First-principles data

Q: What does r2SCAN meta-GGA give for an O vacancy holding one H (charge 0; as H on metal; the missing O was bonded to 1 Ga and 2 Zn; nearest metals Ga at 1.7 Å, Zn at 1.8 Å, Zn at 1.8 Å, In at 3.1 Å and Zn at 3.5 Å) in low-density amorphous structure of InGaZnO4 at 5.24 grams per cubic centimetre (remark: not checked against measurements; a learned potential made the glass; it may ionize in a larger cell; this form is never the stable one in HSE06)?
A: The standard deviation of the whole ESR pattern from In, Ga and H hyperfine splittings is 65.7 mT, the standard deviation of the whole ESR pattern from In, Ga and H hyperfine splittings (without the nucleus that adds most) is 47.1 mT and the participation ratio of the spin (as a share of a cell of about 170 atoms) is 0.051.